First-principles data

At the rev-vdW-DF2//r2SCAN+rVV10 level, the reaction O-Hf(C5H5)(NMe2)2* + MeOH → O-Hf(C5H5)(NMe2)(OMe)* + HNMe2 (co-reactant's ligand exchange; following O-H* + HfCp(NMe2)3 → O-Hf(C5H5)(NMe2)2* + HNMe2; the grafted Hf is bonded to one O of the surface) on α-cristobalite SiO2(101) with 4.9 single silanols per nm² (1.63 nm² cell) (remark: r2SCAN+rVV10 missed its lab check on barriers; a higher saddle may lie on the way; a lower path may exist; the saddle covers only part of the step) shows an activation barrier relative to the adsorbed state of 0.52 eV, a ΔE_TS with reactants at infinite separation as reference of -0.27 eV and a backward barrier from the adsorbed products of 0.36 eV.
At the HSE06 ΔSCF level, a Sn atom (bonded to 6 O at 2.04 to 2.09 Å; 6.5 Å into the rutile SnO2 from the interface) in a stack of amorphous SiO2 on rutile SnO2(101) (remark: atoms' shifts narrowly missed their lab check; one small model of the interface) shows a core-level Sn 3d binding-energy shift (relative to the mean line inside the rutile SnO2) of -0.09 eV.